Calculated properties

| Formula | System | Functional | Remark | ΔEf per adsorbate at 13.4 nm^-2 vs. NH3(g) and H2(g), mean [eV] |
|---|---|---|---|---|
| NH2 adlayer on the Ru/Si-terminated RuSi(110) surface (CsCl structure) | 0.97 nm² of surface per periodic cell | rev-vdW-DF2 | not checked against measurements; at best metastable in rev-vdW-DF2; lies above a mixture of thinner and denser layers in rev-vdW-DF2 | 0.19 |